Formula  Symmetry  System  Method  Remark  Result
In₃Sc₂Au₂Zn  P4̄m2  -  HSE06  -  density of states within about 0.2 eV of the Fermi level 0.304 states/eV per atom
CoNiTe₂O₂  P4mm  -2.4% biaxial strain in the (001) plane  PBEsol  -  density of states within about 0.2 eV of the Fermi level 0.702 states/eV per atom; spin polarisation near the Fermi level 6.84 %; largest spin moment on one atom 0.495 μB; mean in-plane stress, positive in tension -5.037 GPa
Pd₂B  Pnnm  -2.4% biaxial strain in the (100) plane  PBEsol  -  density of states within about 0.2 eV of the Fermi level 0.261 states/eV per atom; energy relative to the unstrained cell 7.669 meV/atom; mean in-plane stress, positive in tension -4.163 GPa
Au₂Pd₂SnSb  R3m  on the lattice of Au2In2SnSb  r2SCAN+SOC  -  density of states within about 0.2 eV of the Fermi level 0.473 states/eV per atom
HfTaN  Pmn2₁  -  PBEsol  -  density of states within about 0.2 eV of the Fermi level 0.265 states/eV per atom; shear modulus (Hill average) 145.8 GPa; Young's modulus (Hill average) 364.5 GPa; Drude plasma energy (mean over directions) 2.600 eV; resistivity times mean free path, ρλ (mean over directions) 32.22 10⁻¹⁶ Ω m²; Poisson's ratio (Hill average) 0.250
tetragonal YC₂  I4/mmm  -  OFR2  -  density of states within about 0.2 eV of the Fermi level 0.254 states/eV per atom; mean Fermi velocity 9.376 10⁵ m/s
TiCd2Sn  P4/mmm  on the lattice of TiAu2Sn  r2SCAN-L  -  density of states within about 0.2 eV of the Fermi level 0.378 states/eV per atom; mean Fermi velocity 5.252 10⁵ m/s
TiRu₂  Fd3̄m  -  TPSS  -  density of states within about 0.2 eV of the Fermi level 1.235 states/eV per atom
NbW₂Au₃  P4/mmm  -  rev-vdW-DF2  -  density of states within about 0.2 eV of the Fermi level 0.809 states/eV per atom
YZrInGa  F4̄3m  -  HSE06  -  density of states within about 0.2 eV of the Fermi level 1.009 states/eV per atom; mean Fermi velocity 3.492 10⁵ m/s
ScAg₂Ga  P4/mmm  on the lattice of ScPd2Ga  HSE12  doubtful: the k-mesh, or the interpolation on it, may be too coarse  density of states within about 0.2 eV of the Fermi level 0.334 states/eV per atom; mean Fermi velocity 6.323 10⁵ m/s
ZrTaGe₂Si₂  C2/m  -  AM05  -  density of states within about 0.2 eV of the Fermi level 0.499 states/eV per atom
Sr3ZnAl3Si2  P-62m  -  TM  doubtful  density of states within about 0.2 eV of the Fermi level 0.419 states/eV per atom
Nb₄C₂SeSTe₂  Cm  +0.5% biaxial strain in the (100) plane  r2SCAN  -  density of states within about 0.2 eV of the Fermi level 0.168 states/eV per atom
BaCdAu₂Zn  F222  -  LDA  -  density of states within about 0.2 eV of the Fermi level 0.425 states/eV per atom
Ti₄Ru₃Ag  Pmmm  on the lattice of Ti4Ru3Cu  PBEsol  -  density of states within about 0.2 eV of the Fermi level 0.667 states/eV per atom
YCoNiB₂  I4̄m2  -  PBEsol  -  density of states within about 0.2 eV of the Fermi level 0.475 states/eV per atom; shear modulus (Hill average) 114.0 GPa; Young's modulus (Hill average) 273.4 GPa; elastic constant C11 338.4 GPa; elastic constant C12 123.1 GPa; elastic constant C13 94.18 GPa
FeAsSiO  P4mm  -  PBEsol+SOC  not the ground state  density of states within about 0.2 eV of the Fermi level 0.829 states/eV per atom; largest spin moment on one atom 3.236 μB; largest orbital moment on one atom, in size 0.053 μB
VCu  Pm3̄m  -  PBEsol  -  density of states within about 0.2 eV of the Fermi level 1.071 states/eV per atom; mean Fermi velocity 2.123 10⁵ m/s
TiTa₅C₃  R3  -  HSE06  -  density of states within about 0.2 eV of the Fermi level 0.245 states/eV per atom
TaMo4  I4/m  +3.6% biaxial strain in the (001) plane  OFR2  -  density of states within about 0.2 eV of the Fermi level 0.528 states/eV per atom; energy relative to the unstrained cell 60.11 meV/atom; mean in-plane stress, positive in tension 16.16 GPa
PtCu₂  C2/m  -  HSE06  -  density of states within about 0.2 eV of the Fermi level 0.258 states/eV per atom
WRuCo₂  P4/mmm  -  HSE12s  -  density of states within about 0.2 eV of the Fermi level 0.175 states/eV per atom; mean Fermi velocity 7.825 10⁵ m/s; shear modulus (Hill average) 194.3 GPa; Young's modulus (Hill average) 486.1 GPa; elastic constant C11 509.1 GPa; elastic constant C12 270.2 GPa
TaNb3W2C3  P3m1  -  r2SCAN  -  density of states within about 0.2 eV of the Fermi level 0.365 states/eV per atom
HfTaNbC₃  P3m1  -1.2% biaxial strain in the (11-20) plane  EV93  -  density of states within about 0.2 eV of the Fermi level 0.272 states/eV per atom
Hf2InN  P63/mmc  -  AM05  -  density of states within about 0.2 eV of the Fermi level 0.356 states/eV per atom
Ca₃ZnAl₃Ge₂  P6̄2m  -  HISS+SOC  -  density of states within about 0.2 eV of the Fermi level 0.247 states/eV per atom
DyTi₂Co₂  I4/mmm  +0.75% uniaxial strain along [100]  PBEsol+U+SOC  -  density of states within about 0.2 eV of the Fermi level 0.847 states/eV per atom; largest spin moment on one atom 4.934 μB; largest orbital moment on one atom, in size 2.838 μB
Ni₂AuSi  P4/mmm  on the lattice of Ni2AuGa  PBEsol  doubtful  density of states within about 0.2 eV of the Fermi level 0.785 states/eV per atom; largest spin moment on one atom 0.000 μB; Drude plasma energy (along c) 4.005 eV; resistivity times mean free path, ρλ (in the basal plane) 8.121 10⁻¹⁶ Ω m²; resistivity times mean free path, ρλ (along c) 12.20 10⁻¹⁶ Ω m²
RuAg₄  R3̄m  -  PBEsol+SOC  -  density of states within about 0.2 eV of the Fermi level 0.700 states/eV per atom; largest spin moment on one atom 0.762 μB; largest orbital moment on one atom, in size 0.003 μB
Nb3CN2  Amm2  -  HSE06  -  density of states within about 0.2 eV of the Fermi level 0.172 states/eV per atom
Hf4CN3  P-3m1  on the lattice of Nb4CN3  r2SCAN  -  density of states within about 0.2 eV of the Fermi level 0.253 states/eV per atom